Calculations on the (100) surface of LaRuNiGa2 (P4/nmm) (4.3 Å film) with DFT-HSE06 (remark: doubtful) yield a work function of 3.04 eV.
With DFT-HSE06, we obtain for a (100) slab of Sc₄FeRh₃ intermetallic (No. 139) (6.7 Å slab) a work function of 4.16 eV.
Calculations on a (110) slab of Pd₃Ni₂ intermetallic (No. 15) (8.2 Å slab) with DFT-HSE06 yield a work function of 4.57 eV.
Calculations on a (010) slab of titanium tantalum oxide (TiTaO₄) (film thickness ~11 Å, plane indexed on the ordered lattice, Se replacing the outermost O atoms) with DFT-r2SCAN yield a work function of 4.88 eV.
With DFT-r2SCAN, we obtain for a (100) slab of strontium oxide (Sr₅O₄) (No. 87) (8.2 Å slab) (remark: doubtful) a work function of 1.66 eV.
Calculations on a (110) slab of Y₅RhAu₄ intermetallic (No. 123) (9.9 Å slab) with DFT-HSE06 yield a work function of 3.35 eV.
With DFT-HSE06, we obtain for a (11-20) slab of scandium vanadium boride (ScVB₄) (≈8 Å thick, Sc → Y substitution at the outermost Sc sites) a work function of 3.79 eV.
Calculations on a (100) slab of strontium rhodium copper oxide (Sr₂RhCuO₆) (≈10 Å thick, O → C substitution at the outermost O sites) with DFT (LDA) (remark: doubtful) yield a work function of 5.10 eV.
With rev-vdW-DF2, we obtain for a (101) slab of SrCu₄Sn₂ intermetallic (No. 140) (8.4 Å slab) a work function of 4.00 eV.
Calculations on the (110) surface of In5Sn6 (C2/m) (5.4 Å film) with DFT-r2SCAN yield a work function of 4.26 eV.
Calculations on a (100) slab of Zr₄NiGa intermetallic (No. 97) (10.0 Å slab) with DFT-PBEsol yield a work function of 3.23 eV.
Calculations on the (101) surface of Ta3W4 (I4/mmm) (9.5 Å film) with DFT-PBEsol yield a work function of 4.17 eV.
Calculations on a (110) slab of rock-salt ZrN (No. 225) (9.7 Å slab) with DFT-r2SCAN yield a work function of 2.58 eV. In the lab, ZrN (Fm-3m) shows a work function of 3.9 eV.
With DFT-r2SCAN, we obtain for a (010) slab of RuCo₄Ni intermetallic (No. 38) (6.3 Å slab) (remark: doubtful) a work function of 4.36 eV.
Calculations on a (010) slab of Rh₄NiZn intermetallic (No. 12) (7.9 Å slab) with r2SCAN+rVV10 yield a work function of 4.31 eV.
Calculations on a (110) film of Rb2MnCu2Te4 (about 8 Å thick (on the ordered crystal's own axes)) with DFT-PBEsol (remark: doubtful) yield a work function of 4.20 eV.
With DFT-HSE06, we obtain for a (10-10) slab of magnesium yttrium nitride (MgY₃N) (roughly 8 Å in thickness, a {211} face of the cubic parent, outermost yttrium substituted with scandium) (remark: doubtful: this k-mesh is coarse for a metal) a work function of 3.01 eV.
Calculations on a (001) slab of nickel germanide (NiGe) (No. 129) (4.8 Å slab) with DFT-HSE06 (remark: doubtful: the k-mesh, or the interpolation on it, may be too coarse) yield a work function of 4.63 eV.
Calculations on a (100) slab of CaRu₂GeAs (No. 107) (6.3 Å slab) with DFT-PBEsol yield a work function of 4.27 eV.
With DFT-PBEsol, we obtain for a (100) slab of Sc₂Au₂Zn₃ intermetallic (film thickness ~9 Å, plane indexed on the ordered lattice, Pt replacing the outermost Au atoms) a work function of 3.63 eV.
With rev-vdW-DF2, we obtain for a (001) slab of Ti₂Rh₃ intermetallic (No. 139) (7.5 Å slab) (remark: doubtful) a work function of 4.67 eV.
Calculations on a (100) slab of zirconium titanium silicide (Zr₂TiSi₂) (No. 127) (6.8 Å slab) with DFT-HSE06 yield a work function of 3.46 eV.
With WC, we obtain for a (0001) slab of Pd₃Zn₂Al₂ intermetallic (No. 166) (13.6 Å slab) a work function of 3.84 eV.
With DFT-HSE06, we obtain for a (10-10) slab of scandium palladium phosphide (ScPdP) (No. 189) (5.7 Å slab) a work function of 3.13 eV.
Calculations on a (110) slab of Mg₂Rh intermetallic (No. 63) (12.4 Å slab) with DFT-r2SCAN yield a work function of 3.51 eV.
Calculations on a (100) slab of Pd₈InAl₂ intermetallic (No. 12) (6.4 Å slab) with DFT-HSE06 yield a work function of 4.61 eV.
With DFT-r2SCAN, we obtain for the (11-20) surface of CoPt2Pd (R-3m) (6.8 Å film) a work function of 4.81 eV.
With DFT-PBEsol, we obtain for a (0001) slab of Fe₂Co₃ intermetallic (roughly 10 Å in thickness, a {111} face of the cubic parent, outermost iron substituted with ruthenium) a work function of 5.33 eV.
With DFT-PBEsol, we obtain for a (010) slab of hafnium telluride (Hf₂Te₃) (No. 11) (9.7 Å slab) a work function of 4.39 eV.
With DFT-HSE06, we obtain for the (001) surface of Sr3ZnIn (Cmcm) (5.6 Å film) a work function of 2.74 eV.
With HSE12s, we obtain for a (110) slab of RhCoZnAl intermetallic (No. 216) (10.3 Å slab) a work function of 4.56 eV.
With DFT-HSE06, we obtain for a (10-10) slab of Y₆MnSn₂ intermetallic (No. 189) (7.0 Å slab) a work function of 3.02 eV.